Computed values

formula, system, functional, remark, Fermi-referenced Mo 3d5/2 XPS binding energy calibrated to a single measured peak [eV], XPS chemical shift of Mo 3d5/2 from the substrate component [eV], initial-state Mo 3d5/2 chemical shift referenced to the substrate signal [eV], final-state component of the Mo 3d5/2 CLS (referenced to the substrate line) [eV]
bare Mo(110), "surface Mo atom (bonded to 10 Mo, and to S of the adsorbate; 0.1 Å above the adsorbate-free surface's top heavy atom; one of 2 alike) beside intact adsorbed H2S, coverage 0.89 per nm²", r2SCAN ΔSCF on r2SCAN+rVV10 geometries, "at best metastable, as a reacted form is lower", 227.73, -0.17, -0.06, -0.11